Calculated properties

Q: What does DFT-PBE give for orthorhombic Al2B2N3As in Pmm2, No. 25 (with the lattice vectors of Al2B2N3P)?
A: The directionally averaged hole effective mass (harmonic mean) is 0.668 mₑ.

Q: What does PET-MAD-S 1.6 (machine-learned potential) give for monoclinic TaMoAs3 in C2/m, No. 12?
A: The E_form is -0.40 eV/atom.